{"formula": "SrHf2CoP4", "sg": "R3m", "xc": "r2SCAN+rVV10", "heat of formation [eV atom⁻¹]": -1.11}
{"formula": "MoCoP4", "sg": "P21", "case": "nonmagnetic calculation", "xc": "r2SCAN+rVV10", "heat of formation [eV atom⁻¹]": -0.52}
{"formula": "Al4Nb3O13F", "sg": "P3", "xc": "r2SCAN", "heat of formation [eV atom⁻¹]": -3.13}
{"formula": "Rh2FeAl", "sg": "I4/mmm", "xc": "r2SCAN", "heat of formation [eV atom⁻¹]": -0.72}
{"formula": "Ba2La2NiAs4", "sg": "P2/m", "xc": "r2SCAN", "heat of formation [eV atom⁻¹]": -1.33}
{"formula": "K3OsNb2O9", "sg": "Cmcm", "xc": "r2SCAN", "heat of formation [eV atom⁻¹]": -2.34}
{"formula": "Pd3Sc2S6", "sg": "P63/mmc", "xc": "rev-vdW-DF2", "heat of formation [eV atom⁻¹]": -0.97}
{"formula": "Ba4Mn2As2Te3", "sg": "I4/mmm", "xc": "r2SCAN+rVV10", "heat of formation [eV atom⁻¹]": -1.53}
{"formula": "indium(III) antimonide-IV", "sg": "Cmcm", "experimental value": "InSb (F-43m): formation enthalpy -30.5 kJ/mol (298.15 K)", "xc": "r2SCAN+rVV10", "heat of formation [eV atom⁻¹]": -0.07}
{"formula": "O3-NaCoO2", "sg": "R-3m", "xc": "r2SCAN", "heat of formation [eV atom⁻¹]": -1.58}
{"formula": "Ba6Cu2Nb5O21", "sg": "P2/m", "xc": "r2SCAN", "heat of formation [eV atom⁻¹]": -2.82}
{"formula": "HfCu2", "sg": "Imma", "case": "nonmagnetic calculation", "xc": "r2SCAN", "heat of formation [eV atom⁻¹]": -0.14}